First-principles data

r²SCAN+rVV10 gives the neutral molybdenum vacancy (site 1 of 2) in TiMo2Se6 in No. 156 (periodic cell with 36 atoms) a D(E) averaged from about 0.4 eV below to about 0.4 eV above EF of 0.397 states/eV per atom.
optPBE-vdW gives an oxygen-on-nitrogen substitution (next to 6 Ta) in Ta2VN3 in No. 187 (1/12 substitution) a D(E) averaged from about 0.4 eV below to about 0.4 eV above EF of 0.170 states/eV per atom.